GFN1-xTB (tight binding) gives Al3InP4 (P-43m) an E_mix (ref. InP and AlP, both F-43m) of -132.3 meV/atom.